Computed values

Q: What does PET-MAD-S 1.6 (machine-learned potential) give for T-lanthanum copper oxide (I4/mmm, no. 139) (uniaxially strained by +1% along [001])?
A: The energy relative to the unstrained cell is 0.865 meV/atom and the uniaxial stress, positive in tension is 2.093 GPa.